Computed values

1. substitutional Cl on Mo sites at the (112)[1-10] symmetric tilt grain boundary of C11b-MoSi2, substitutional at the most open Mo site, one solute per 0.82 nm²: r²SCAN (remark: not checked against measurements; the solute relaxes over 1 Å off that site) E_seg vs. substitutional solute in bulk MoSi2 (E_seg < 0: segregation favored) -2.13 eV